Simulation summary

We ran r²SCAN on the Fe3Zn5(221) surface (space group Cmmm, #65) and found that its surface energy is 1.49 J/m2. We ran HSE on barium nitride hydride (Ba2NH) (space group R-3m, #166) and found that its calculated band gap is 1.98 eV. We ran r²SCAN on LaPdAl3 (space group I4mm) and found that its bulk modulus is 90 GPa. When the Ba13Nb14O42(001) surface (space group P-1, #2) is calculated with r²SCAN, the surface energy is 1.32 J/m2. We ran r²SCAN on LiIr3 (space group P6_3/mmc, #194) (spin-unpolarized) and found that its energy of formation is 0.03 eV/atom. When NdCoSi3 (space group I4mm, #107) is calculated with r²SCAN, the mean linear thermal expansion at 300 K in the full quasi-harmonic approximation by r2SCAN is 11.1 10⁻⁶/K and the share of the positive part of the expansion at 300 K that modes with a negative Grüneisen parameter cancel, by r2SCAN is 0.00 %. When Hf2MoIn (space group Fm-3m, #225) is calculated with r²SCAN, the density is 11.97 g/cm³, the energy above competing phases is 120 meV/atom, the cohesive energy is 5.34 eV/atom and the states at Fermi level is 0.52 per eV per atom. We ran r²SCAN on the NiAs-type scandium monotelluride(10-12) surface and found that its surface energy is 0.72 J/m2.